Simulation summary

Crystal & Space group & System & Method & Result \\
\hline
Ti4NbN5 & R-3m, No. 166 & under uniaxial strain of +3% in the [0001] direction & LAK & N(E) within ~0.2 eV of E_F 0.391 states/eV per atom \\
Ti2HfMoC4 & C2/m & -2.4% uniaxial strain along [010] & DFT (r2SCAN) & N(E) within ~0.2 eV of E_F 0.322 states/eV per atom; E(ε) − E(0) 9.766 meV atom⁻¹; uniaxial tensile stress (negative in compression) -12.07 GPa \\